Calculated properties

| compound | space group | case | theory | remark | result |
|---|---|---|---|---|---|
| monoclinic PtSn₂Nb₂S₁₀ | Cm | shear strain of +3% between the [001] and [010] directions | PBE+D3(BJ) | - | shortest bond length from S to its first coordination sphere 2.308 angstrom |
| monoclinic nickel phosphorus trisulfide (NiPS₃) | C2/m | - | PBE+D3(BJ) | - | shortest bond length from S to its first coordination sphere 2.038 angstrom; longest S–X distance (X = first-shell neighbor) 2.042 angstrom |
| monoclinic HfSn₂S₆ | C2/m | - | PBE+D3(BJ) | - | shortest bond length from S to its first coordination sphere 2.544 angstrom; longest S–X distance (X = first-shell neighbor) 2.608 angstrom |
| Hf3ZrS8 | C2/m | - | PBE+D3(BJ) | - | shortest bond length from S to its first coordination sphere 2.539 angstrom; longest S–X distance (X = first-shell neighbor) 2.556 angstrom |
| monoclinic Cd₃ZnS₂Se₂ | Pm | - | PBEsol | - | shortest bond length from S to its first coordination sphere 2.337 angstrom; longest S–X distance (X = first-shell neighbor) 2.547 angstrom |
| MoCrO5S | Pm | - | PBE+D3(BJ) | - | shortest bond length from S to its first coordination sphere 1.998 angstrom; longest S–X distance (X = first-shell neighbor) 1.998 angstrom |
| TiMo2SnS8 | C2/m | - | r2SCAN | - | shortest bond length from S to its first coordination sphere 2.405 angstrom; longest S–X distance (X = first-shell neighbor) 2.613 angstrom |
| rhombohedral CuGaSTe | R3m | +1% [0001] uniaxial strain | PBEsol | doubtful | shortest bond length from S to its first coordination sphere 2.219 angstrom |
| monoclinic NbW₃S₇Se | Pm | - | PBE+D3(BJ) | - | shortest bond length from S to its first coordination sphere 2.404 angstrom; longest S–X distance (X = first-shell neighbor) 2.455 angstrom |
| monoclinic tungsten sulfoselenide (WSeS) | Cm | - | PBE+D3(BJ) | - | shortest bond length from S to its first coordination sphere 2.401 angstrom; longest S–X distance (X = first-shell neighbor) 2.409 angstrom |
| HfZrSn2S8 | Pm | - | PBE+D3(BJ) | - | shortest bond length from S to its first coordination sphere 2.506 angstrom; longest S–X distance (X = first-shell neighbor) 2.645 angstrom |
| monoclinic SnSSe | Cm | - | r2SCAN+D3(BJ) | - | shortest bond length from S to its first coordination sphere 2.572 angstrom; longest S–X distance (X = first-shell neighbor) 2.607 angstrom |